formula  symmetry  system  functional  remark  result
GaMgCa  P-62m, No. 189  -  DFT (r2SCAN)  -  Tc (μ* = 0.10) 0.32 K; Tc (μ* = 0.16) 0.00 K
VBaSi2O7  Cmcm, No. 63  -  r²SCAN+U  -  single-axis rms displacement u_rms (Ba, 298 K) 0.079 Å; single-axis rms displacement u_rms (V, 298 K) 0.069 Å; single-axis rms displacement u_rms (Si, 298 K) 0.066 Å; single-axis rms displacement u_rms (O, 298 K) 0.094 Å
red lead (Pb3O4)  -  mobile holes (h⁺)  r²SCAN+SOC  -  thermopower at 900 K for a doping level of 1e+18 cm⁻³ 756 μV K⁻¹; thermopower at 900 K for a doping level of 1e+19 cm⁻³ 560 μV K⁻¹; thermopower at 900 K for a doping level of 1e+20 cm⁻³ 361 μV K⁻¹; thermopower at 900 K for a doping level of 1e+21 cm⁻³ 162 μV K⁻¹
cubic perovskite cesium calcium fluoride  Pm-3m, No. 221  -  DFT (r2SCAN)  without LO-TO splitting  ω_max(Γ) 369 1/cm
oldhamite (calcium sulfide)  -  mobile holes (h⁺)  r²SCAN+SOC  -  maximum S²σ/τ at 300 K 9.3 ×10¹⁰ W/(m K² s); maximum S²σ/τ at 600 K 29 ×10¹⁰ W/(m K² s); maximum S²σ/τ at 900 K 53 ×10¹⁰ W/(m K² s)
C4H4Li2O6 (lithium tartrate)  C2221, No. 20  -  r²SCAN and r²SCAN+rVV10  -  optical dielectric constant 2.37; ionic permittivity 1.48; refractive index (RI) 1.54; linear birefringence 0.096; normal-incidence reflectivity from ε∞ 0.045; αel 11.1 Å³ per formula unit
ZnBeS2  R3m  at 300 K  DFT (r2SCAN)  -  50% thermal conductivity accumulation frequency 68 1/cm; 90% thermal conductivity accumulation frequency 199 1/cm
delta-gadolinium pyrosilicate  Pnma, No. 62  -  hybrid DFT (HSE06)  -  optical dielectric constant 3.07; refractive index (RI) 1.75; linear birefringence 0.015; normal-incidence reflectivity from ε∞ 0.075; αel 14.2 Å³ per formula unit